Simulation summary

Q: What does r2SCAN meta-GGA give for the (100) surface of vanadium trialuminide (VAl₃) (I4/mmm, no. 139) (D0_22, 16.8 Å thick slab, (1×1) cell relaxed, cut at an interplanar spacing of 1.87 Å, mixed V/Al termination on both sides, for the V atom at depth 0.15 Å beneath the topmost atom) (remark: r2SCAN probably overstates the clean faces' magnetism)?
A: The outward displacement from the ideal bulk position is -0.07 Å, the magnitude of the lateral shift from the unrelaxed bulk position is 0.00 Å, the Bader effective charge Q is 0.12 e, the d_min(V-Al) is 2.61 Å and the site-resolved magnetic moment is 1.61 Bohr magnetons.

Q: What does DFT (PBEsol) give for the open step along [112̄] on the Ti-terminated (111) surface of titanium(III) nitride (TiN) (Fm3̄m, no. 225) (step one layer high on the unreconstructed (375) vicinal surface (terrace width 7.4 Å), edge termination lowest in PBEsol energy at midway μ, least-coordinated atom Ti, 3-fold, N-rich by 1 atom per period relative to bulk and terrace stoichiometry, 5-fold-coordinated Ti (neighbours within 2.53 Å))?
A: The displacement u_⊥ from the bulk lattice site (normal to the vicinal plane, positive outwards) is -0.07 Å, the average relative bond-length change Δd/d_bulk is -1.3 % and the centroid of the occupied d-projected DOS with respect to E_F is -3.28 eV.

Task: estimate the DFT (PBEsol) result for the [0001] step on the (101̄0) surface of cobalt metal (Co) (P6₃/mmc, no. 194) (one-layer step derived from non-reconstructed vicinal (61̄5̄0), 13.5 Å terraces capped by a narrowly spaced plane pair, energetically preferred edge termination at the PBEsol level, its lowest-coordination site being Co with 7 nearest neighbors, mean value for Co atoms having 8 neighbors inside a 2.92 Å radius).
Answer: displacement u_⊥ from the bulk lattice site (normal to the vicinal plane, positive outwards) -0.06 Å, average relative bond-length change Δd/d_bulk -1.2 %, centroid of the occupied d-projected DOS with respect to E_F -2.06 eV and site-resolved magnetic moment 1.78 Bohr magnetons

Task: estimate the r2SCAN meta-GGA result for the (10-14) surface of Al2O3 (R-3c) (corundum-type structure, 17.8 Å slab, relaxed in the 1×1 cell, a cut that shares one atomic plane's atoms between the two sides, with O outermost on both sides, for the Al atom 1.20 Å below the outermost atom).
Answer: outward displacement from the ideal bulk position -0.16 Å, magnitude of the lateral shift from the unrelaxed bulk position 0.11 Å, Bader effective charge Q 2.48 e and d_min(Al-O) 1.752 Å

Task: estimate the r2SCAN meta-GGA result for the (100) surface of aluminum monophosphide (AlP) (F4̄3m, no. 216) (outermost P atom on the P-terminated side of a relaxed Al/P-terminated slab, 19.2 Å thick, 1×1 surface cell, interlayer spacing 1.37 Å at the cut) (remark: may depend on the slab's thickness).
Answer: outward displacement from the ideal bulk position -0.08 Å, magnitude of the lateral shift from the unrelaxed bulk position 0.35 Å, Bader effective charge Q -1.12 e, d_min(P-Al) 2.347 Å and site-resolved magnetic moment 0.12 Bohr magnetons

Q: What does r2SCAN meta-GGA give for the (101̄0) surface of hafnium diboride (HfB₂) (P6/mmm, no. 191) (AlB₂-type structure, 16.3 Å slab relaxed in a 1×1 surface cell, cleaved between planes 0.91 Å apart, Hf-terminated on one side and B-terminated on the other, on the B-terminated face, for the B atom 2.42 Å below the topmost atom) (remark: r2SCAN probably overstates the clean faces' magnetism)?
A: The outward displacement from the ideal bulk position is 0.00 Å, the magnitude of the lateral shift from the unrelaxed bulk position is 0.00 Å, the Bader effective charge Q is -0.84 e and the shortest B-B interatomic distance is 1.809 Å.

Task: estimate the r2SCAN meta-GGA result for the (101̄0) surface of zirconium boride (ZrB₂) (P6/mmm, no. 191) (zirconium atom 1.53 Å under the outermost atom on the B-terminated face of a relaxed 16.5 Å AlB₂-type slab, 1×1 surface unit cell, cut between layers 0.91 Å apart, back face Zr-terminated) (remark: r2SCAN probably overstates the clean faces' magnetism).
Answer: outward displacement from the ideal bulk position -0.02 Å, magnitude of the lateral shift from the unrelaxed bulk position 0.00 Å, Bader effective charge Q 1.63 e and d_min(Zr-B) 2.347 Å

Q: What does DFT (PBEsol) give for the step along [1-12] on the (110) surface of Ir (Fm-3m) (unreconstructed, one layer high, from the vicinal (5 3 -1) surface with terraces 4.4 Å wide, for the Ir atom with 6 neighbours within 3.25 Å)?
A: The displacement u_⊥ from the bulk lattice site (normal to the vicinal plane, positive outwards) is -0.21 Å, the average relative bond-length change Δd/d_bulk is -3.8 % and the centroid of the occupied d-projected DOS with respect to E_F is -2.83 eV.

Q: What does r2SCAN meta-GGA give for the (211) surface of strontium monoxide (SrO) (Fm3̄m, no. 225) (relaxed (1×1) slab, 15.8 Å thick, Sr/O termination on both sides, interlayer spacing of 1.05 Å at the cut, topmost Sr atom) (remark: may depend on the slab's thickness)?
A: The outward displacement from the ideal bulk position is 0.47 Å, the magnitude of the lateral shift from the unrelaxed bulk position is 2.28 Å, the Bader effective charge Q is 1.44 e and the d_min(Sr-O) is 2.247 Å.

Task: estimate the r2SCAN meta-GGA result for the (01-12) surface of Mg (P63/mmc) (16.9 Å slab, relaxed in the 1×1 cell, cut between atomic planes 0.63 Å apart, for the Mg atom 1.16 Å below the outermost atom).
Answer: outward displacement from the ideal bulk position 0.02 Å, magnitude of the lateral shift from the unrelaxed bulk position 0.01 Å and shortest Mg-Mg interatomic distance 3.083 Å

Q: What does DFT (PBEsol) give for the close-packed A-step edge (square microfacet) on the (111) face of nickel (Ni) (Fm3̄m, no. 225) (Ni atom coordinated by 7 atoms within 2.94 Å, non-reconstructed (112) vicinal with single-height steps separating terraces of width 5.7 Å)?
A: The displacement u_⊥ from the bulk lattice site (normal to the vicinal plane, positive outwards) is -0.12 Å, the average relative bond-length change Δd/d_bulk is -1.9 %, the centroid of the occupied d-projected DOS with respect to E_F is -1.67 eV and the site-resolved magnetic moment is 0.74 Bohr magnetons.

Task: estimate the DFT (PBEsol) result for the close-packed B-type step (triangular microfacet) on the (111) surface of platinum (Pt) (Fm3̄m, no. 225) (Pt atom coordinated by 7 atoms within 3.32 Å, non-reconstructed (221) vicinal with single-height steps separating terraces of width 8.0 Å).
Answer: displacement u_⊥ from the bulk lattice site (normal to the vicinal plane, positive outwards) -0.18 Å, average relative bond-length change Δd/d_bulk -2.5 % and centroid of the occupied d-projected DOS with respect to E_F -2.66 eV

Task: estimate the r2SCAN meta-GGA result for the (10-10) surface of SiC (P63mc) (wurtzite structure, 18.6 Å slab, relaxed in the 1×1 cell, cut between atomic planes 1.77 Å apart, with Si and C outermost on both sides, for the C atom 0.76 Å below the outermost atom).
Answer: outward displacement from the ideal bulk position 0.04 Å, magnitude of the lateral shift from the unrelaxed bulk position 0.07 Å, Bader effective charge Q -2.75 e and d_min(C-Si) 1.835 Å

Q: What does r2SCAN meta-GGA give for the (100) surface of Mo2C (Pbcn) (ζ-Fe2N-type structure, axes a < c < b, 18.9 Å slab, relaxed in the 1×1 cell, a cut that shares one atomic plane's atoms between the two sides, with C outermost on both sides, for the Mo atom 0.98 Å below the outermost atom)?
A: The outward displacement from the ideal bulk position is -0.07 Å, the magnitude of the lateral shift from the unrelaxed bulk position is 0.08 Å, the Bader effective charge Q is 0.59 e and the d_min(Mo-C) is 2.004 Å.

Task: estimate the r2SCAN meta-GGA result for the (110) surface of zirconium(III) nitride (ZrN) (Fm3̄m, no. 225) (16.2 Å thick slab, relaxed (1×1) surface cell, cleaved between planes 1.62 Å apart, both surfaces terminated by Zr and N, Zr atom 1.47 Å below the topmost atom) (remark: r2SCAN probably overstates the clean faces' magnetism).
Answer: outward displacement from the ideal bulk position 0.09 Å, magnitude of the lateral shift from the unrelaxed bulk position 0.00 Å, Bader effective charge Q 2.09 e, d_min(Zr-N) 2.14 Å and site-resolved magnetic moment 0.01 Bohr magnetons

Task: estimate the r2SCAN meta-GGA result for the (100) surface of Si2N2O (Cmc21) (sinoite structure, axes c < b < a, 17.8 Å slab, relaxed in the 1×1 cell, a cut that shares one atomic plane's atoms between the two sides, with O outermost on both sides, for the Si atom 1.22 Å below the outermost atom) (remark: may depend on the slab's thickness; the clean faces are a reconstruction, which may need heat to form; the slab may have begun to change phase, so it may depend on the thickness).
Answer: outward displacement from the ideal bulk position -0.23 Å, magnitude of the lateral shift from the unrelaxed bulk position 0.53 Å, Bader effective charge Q 3.09 e and d_min(Si-O) 1.732 Å